First-principles data

Calculations on an Y4PtSe3(100) slab (I4/mmm, #139) with r2SCAN+rVV10 yield a γ_surf of 0.9 J/m².
With r2SCAN+rVV10, we obtain for the (311) surface of InAs (indium(III) arsenide) a γ_surf of 0.8 J/m². Measurements on InAs (F-43m) find a surface energy of 0.43 J/m² (single crystal, (110) face, indentation).
Calculations on the (132) surface of SrTi7Ta8C16 (P-1) with PBEsol yield a γ_surf of 1.4 J/m².
With r2SCAN, we obtain for a TiTa3C4(201) slab (Cmmm, #65) a γ_surf of 1.8 J/m².
Calculations on the (110) surface of KGd(CO3)2 (Pmc21) with r2SCAN yield a γ_surf of 0.5 J/m².
With r2SCAN+rVV10, we obtain for a ScCo3C(100) slab (Pm-3m, #221) a γ_surf of 2.5 J/m².
With r2SCAN, we obtain for a V-phase Sc2AlSi2(201) slab a γ_surf of 1.4 J/m².
Calculations on the (201) surface of KSnO(AsO4) (Pna21) with r2SCAN yield a γ_surf of 0.9 J/m².